Q: What does RPBE ΔSCF on r2SCAN+rVV10 geometries give for a surface Rh atom (bonded to 9 Rh, and to O of the adsorbate; 0.1 Å above the adsorbate-free surface's top heavy atom; one of 3 alike) beside reacted N2O (split into N2 (on Rh) and O (on Rh)) on bare Rh(111) (coverage 1.01 per nm²) (remark: other products may be lower)?
A: The Rh 3d5/2 core-level binding energy (CLBE, Fermi-level reference, aligned to one measured peak) is 307.08 eV and the ΔBE(Rh 3d5/2) vs. the substrate peak is -0.14 eV.